First-principles data

r²SCAN run on CaLaAlTiO6 (R3, no. 146) finished: E_f = -3.5 eV/atom
r²SCAN run on Lu2MgSiO6 (P21/c) finished: E_f = -3.4 eV/atom
r2SCAN+U run on HgMnTeO6 (P-31c, no. 163) (remark: the magnetic order is undecided) finished: net magnetization = 0.3 μ_B/atom
r2SCAN+rVV10 run on AsTe3 (P-1, no. 2) finished: E_f = 0.1 eV/atom